[r²SCAN] LaZn3Si (lanthanum zinc silicide) (Fmm2, no. 42): lattice constant a = 5.930 Å, lattice constant b = 5.949 Å, lattice constant c = 10.63 Å, density = 6.435 g/cm³, mean distance to the nearest neighbour = 2.628 Å, mean distance from Zn to its 4 nearest neighbours = 2.530 Å